Li4SnSiS6 (P1), +3% uniaxial strain along [100]
functional: r2SCANh
onset of the high-absorption region (α ≥ 10/μm): 3.760 eV
reflectance (589 nm): 13.90 %
optical constant n at 589 nm: 2.189
extinction coefficient k at 589 nm: 0.000
optical constant n at 193 nm: 2.609
extinction coefficient k at 193 nm: 1.120

Cd₃GeS₃Te (Amm2), (001) biaxial strain, ε = -1.5%
functional: PET-OMAD-S (machine-learned potential)
mean atomic volume: 25 A^3/atom

YWO₄ (Cmmm)
functional: r2SCAN
elastic-constant Debye temperature TD: 464.7 K

Sc4GaC2Bi (P-6m2), on the lattice of Sc4GaC2Sb
functional: PBEsol
C33: 192.6 GPa
C44: 55.56 GPa
Poisson's ratio from the Hill-averaged bulk and shear moduli: 0.248
vL (polycrystal): 5.747 km s⁻¹
S-wave velocity of the polycrystalline material: 3.328 km s⁻¹
elastic-constant Debye temperature TD: 426.8 K